First-principles data

DFT-PBE gives an Al5P2As3(11-20) slab in R3m (t_film = 6.0 Å) an electron affinity of 5.06 eV. rSCAN predicts that a PbBaSSe(11-20) slab in R3m (t_film = 9.0 Å) has an electron affinity of 2.12 eV.